Within r²SCAN, hexagonal InIrSm [P63mc] (remark: 4f moments left out) is found to have a net magnetic moment μ of 0.0 μB per atom.

MnTe2O5 [Pbcn] was studied in r2SCAN+U, where its net magnetic moment μ equals 0.0 μB per atom.

Within r²SCAN, monoclinic CuGdMg5O12Sr5 [P21/m] (remark: the magnetic order is undecided) is found to have a net magnetic moment μ of 0.3 μB per atom.

Within r²SCAN, orthorhombic BaI3Tl [Cmcm] is found to have a net magnetic moment μ of 0.0 μB per atom.

trigonal Co2GaGeSb [P3m1] was studied in r²SCAN, where its net magnetic moment μ equals 0.0 μB per atom.

Within r2SCAN+rVV10, orthorhombic Ba2Ga12La5Sr [Pmm2] is found to have a net magnetic moment μ of 0.0 μB per atom.

Within r2SCAN+U, monoclinic As2MnO4 [C2] is found to have a net magnetic moment μ of 0.0 μB per atom.

Within GGA-PBEsol, monoclinic GaTe3Y4 [P2/c] is found to have a net magnetic moment μ of 0.0 μB per atom.

orthorhombic ordered PtIn0.75Ga0.25 [Pmm2] was studied in LDA, where its net magnetic moment μ equals 0.0 μB per atom.

Within r²SCAN, RbAlTaO3F3 [Ima2] is found to have a net magnetic moment μ of 0.0 μB per atom.

Within r²SCAN, orthorhombic Al8CaFe2Si2 [Cmcm] is found to have a net magnetic moment μ of 0.0 μB per atom.

triclinic N40Ti33 [P-1] was studied in r²SCAN, where its net magnetic moment μ equals 0.0 μB per atom.

Within r²SCAN, tetragonal As4In4TeZn [I-4] is found to have a net magnetic moment μ of 0.0 μB per atom.

Within r2SCAN+rVV10, Mg3WO6 [I4/mmm] is found to have a net magnetic moment μ of 0.0 μB per atom.

trigonal In3Sb2 [P-3m1] was studied in r2SCAN+rVV10, where its net magnetic moment μ equals 0.0 μB per atom.

Within r2SCAN+rVV10, tetragonal AsIn2LiTe2 [I-4m2] is found to have a net magnetic moment μ of 0.0 μB per atom.